Computed values

With r²SCAN+rVV10, we obtain for tetragonal CaSnSe2 [I4_1/amd] a mass density of 4.97 g/cm^3, a decomposition energy ΔEd (compound minus competing phases) of 30 meV/atom and a cohesive energy of the solid of 4.15 eV atom⁻¹.

With r²SCAN, we obtain for cubic Ta2CoRu [Fm-3m] a mass density of 14.25 g/cm^3, a decomposition energy ΔEd (compound minus competing phases) of 83 meV/atom, a cohesive energy of the solid of 6.97 eV atom⁻¹ and a DOS at EF of 0.66 per eV per atom.

Calculations on monoclinic La3CuO6 [P2/m] with r²SCAN+U yield a mass density of 6.43 g/cm^3 and a decomposition energy ΔEd (compound minus competing phases) of 8 meV/atom.

With r²SCAN, we obtain for AgCu3I4 [R3m] a mass density of 5.75 g/cm^3, a decomposition energy ΔEd (compound minus competing phases) of 30 meV/atom and a cohesive energy of the solid of 2.66 eV atom⁻¹.

With r²SCAN+rVV10, we obtain for tetragonal GaGe2Bi [I-42d] a mass density of 6.49 g/cm^3, a decomposition energy ΔEd (compound minus competing phases) of 108 meV/atom, a cohesive energy of the solid of 3.32 eV atom⁻¹ and a DOS at EF of 0.07 per eV per atom.

With r²SCAN, we obtain for Rh2ZnTe [I4/mmm] a mass density of 8.61 g/cm^3, a cohesive energy of the solid of 4.00 eV atom⁻¹ and a DOS at EF of 0.805 per eV per atom.

With r²SCAN+rVV10, we obtain for orthorhombic antimony sulfobromide (SbSBr) [Pnma] a mass density of 4.82 g/cm^3, a decomposition energy ΔEd (compound minus competing phases) of -45 meV/atom and a cohesive energy of the solid of 2.95 eV atom⁻¹. When SbSBr (Pnma) is measured, the density is 4.94 g/cm³ (298 K, X-ray).

With PBEsol, we obtain for cubic Sr3GeO5 [Pa-3] a mass density of 5.07 g/cm^3 and a decomposition energy ΔEd (compound minus competing phases) of 24 meV/atom.